DFT results

r2SCAN+SOC predicts that the (101) face of TaNb2Mo3 (P4/mmm) (6.1 Å thin film) (remark: doubtful: it includes the strain energy of another functional's geometry) has a surface energy of 3.19 J m-2.